Simulation summary

Within rev-vdW-DF2, the surface dissociation step Al(CH2CHCH2)Cl2* + * → Al(CH2CHCH2)Cl* + Cl* on Al/Rh-terminated RhAl(110) is found to have an aluminum-chlorine distance in the activated complex (bond being broken) of 2.68 Å, a TS imaginary mode frequency with a frozen slab (absolute value) of 43 cm⁻¹, a transition-state net Bader charge of the adsorbate of 0.00 e and a ZPE correction to the forward barrier of -0.01 eV.

the reaction Al(CH3)Cl* → Al(CH3)* + Cl* on Al-terminated Al3Ta(110) was studied in rev-vdW-DF2, where its aluminum-chlorine distance in the activated complex (bond being broken) equals 3.23 Å, its TS imaginary mode frequency with a frozen slab (absolute value) equals 43 cm⁻¹, its transition-state net Bader charge of the adsorbate equals -0.57 e and its ZPE correction to the forward barrier equals -0.01 eV.